DFT results

[PET-MAD-S 1.6 (machine-learned potential)] TiSiC2 [P3m1]: elastic stiffness constant C44 = 74.39 GPa, polycrystalline Poisson's ratio ν (Hill average) = 0.256, longitudinal wave speed c_L in a polycrystal = 9.555 km s⁻¹, polycrystalline shear wave velocity = 5.476 km s⁻¹, Debye temperature derived from elastic moduli = 799.5 K
[MACE-MPA-0 (machine-learned potential)] tetragonal CaCuO₂ [P4/mmm]: elastic stiffness constant C44 = 40.69 GPa, polycrystalline Poisson's ratio ν (Hill average) = 0.270, longitudinal wave speed c_L in a polycrystal = 6.838 km s⁻¹, polycrystalline shear wave velocity = 3.840 km s⁻¹, Debye temperature derived from elastic moduli = 554.2 K
[MACE-MPA-0 (machine-learned potential)] tetragonal Ba₂MnCoO₆ [P4/mmm]: elastic stiffness constant C44 = 72.66 GPa
[MACE-MPA-0 (machine-learned potential)] Pt2TiCu9 [P4/mmm]: elastic stiffness constant C44 = 87.02 GPa
[PET-OMat-S (machine-learned potential)] rhombohedral PbSnS₃ [R3m]: elastic stiffness constant C44 = 2.67 GPa
[PET-OMat-S (machine-learned potential)] trigonal Ni₃CoAl₆ [P3m1]: elastic stiffness constant C44 = 82.92 GPa
[SevenNet-l3i5+D3(BJ) (machine-learned potential)] rhombohedral BaMgSTe [R3m]: elastic stiffness constant C44 = 22.37 GPa
[GFN1-xTB (tight binding)] tetragonal ordered Sn₀.₅Ge₀.₂₅Si₀.₂₅ [P-4m2]: elastic stiffness constant C44 = 19.24 GPa, polycrystalline Poisson's ratio ν (Hill average) = 0.388, theoretical Vickers hardness (H_v, empirical model) = 2.393 GPa, longitudinal wave speed c_L in a polycrystal = 4.157 km s⁻¹, polycrystalline shear wave velocity = 1.776 km s⁻¹, Debye temperature derived from elastic moduli = 196.9 K
[PET-MAD-S 1.6+D3(BJ) (machine-learned potential)] trigonal ZrPI [P3m1]: elastic stiffness constant C44 = 10.90 GPa, polycrystalline Poisson's ratio ν (Hill average) = 0.225
[DFT (PBEsol)] cubic AuCd₃ [Pm-3m]: elastic stiffness constant C44 = 10.91 GPa, polycrystalline Poisson's ratio ν (Hill average) = 0.431, longitudinal wave speed c_L in a polycrystal = 3.031 km s⁻¹, polycrystalline shear wave velocity = 1.057 km s⁻¹, Debye temperature derived from elastic moduli = 133.7 K
[PET-OMat-S+D3(BJ) (machine-learned potential)] rhombohedral ZnSnS₃ [R-3]: elastic stiffness constant C44 = 5.90 GPa, polycrystalline Poisson's ratio ν (Hill average) = 0.325
[DFT (PBEsol)] Ta [Im-3m]: elastic stiffness constant C44 = 77.15 GPa; vs expt.: C44 = 82.6 GPa (single crystal)